Q: What does Stillinger-Weber (force field) give for an isolated sheet of Mo$_2$WS$_3$Te$_3$ (remark: doubtful: the cell and its end members may not have kept one structure)?
A: The mixing enthalpy ΔH$_{mix}$ with respect to MoSTe and WSTe in the same 2D structure is -0.006 meV atom⁻¹.

Task: estimate the PBEsol result for an isolated sheet of MoW$_2$S$_3$Te$_3$ (remark: doubtful: it includes the strain energy of another functional's geometry).
Answer: mixing enthalpy ΔH$_{mix}$ with respect to MoSTe and WSTe in the same 2D structure -3.030 meV atom⁻¹